{"compound": "LiBiSSe", "space_group": "R3m", "method": "PET-OMAD-S (machine-learned potential)", "remark": "without LO-TO splitting", "highest phonon wavenumber at q = 0 (without LO–TO splitting) [1/cm]": 252}
{"compound": "In2Ga3AsBi4", "space_group": "R3m", "method": "r2SCAN", "crystallographic density D_x [g cm⁻³]": 6.848, "average nearest-neighbour interatomic distance [Å]": 2.730, "lattice parameter a [Å]": 4.516, "length of lattice vector c [Å]": 55.60, "average of the 4 shortest interatomic distances from the Ga site [Å]": 2.735}
{"compound": "PdAg", "space_group": "Fddd", "method": "r2SCAN", "atomic volume [Å³/atom]": 16.0}
{"compound": "Au2AgIn", "space_group": "I-4m2", "method": "BLYP", "density of states within about 0.2 eV of the Fermi energy [states/eV per atom]": 0.288, "mean Fermi velocity ⟨v_F⟩ [10⁵ m/s]": 10.98}
{"compound": "InAl5AsSb5", "space_group": "P3m1", "system": "-1.5% (11-20) biaxial strain", "method": "PBEsol", "wavenumber of the lowest-lying optical phonon at the Brillouin zone centre (negative if imaginary) [1/cm]": 29.17}
{"compound": "MgSn5", "space_group": "P-62m", "system": "+0.75% uniaxial strain along [0001]", "method": "PBEsol", "remark": "doubtful: the k-mesh, or the interpolation on it, may be too coarse", "distance from tin to the closest atom in its first coordination shell [Å]": 3.211}
{"compound": "MnPb2", "space_group": "I4/mcm", "method": "r2SCAN", "wavenumber of the lowest-lying optical phonon at the Brillouin zone centre (negative if imaginary) [1/cm]": 46.55}
{"compound": "BaTiAs2", "space_group": "P6_3/mmc", "system": "at the lattice parameters of BaHfAs2", "method": "HSE06", "calculated bandgap [eV]": 0.00}